Calculated properties

[r²SCAN+rVV10] vacancy-compensated N-doped ZrO2 in the antipolar Pbca phase (anion sites 3.12% N, O sites 1.56% vacant), lattice-matched to the (111) plane of the polar phase at -2% biaxial strain, in its own lowest-energy orientation, Zr32O61N2 supercell: average Bader charge per Zr atom = 2.67 e, average Bader charge per O atom = -1.34 e, average Bader charge per N atom = -1.68 e